Computed values

Compound & Theory & Density [g/cm³] & Energy above competing phases [meV/atom] \\
\hline
pyrochlore terbium ruthenate & r²SCAN & 7.97 & -17 \\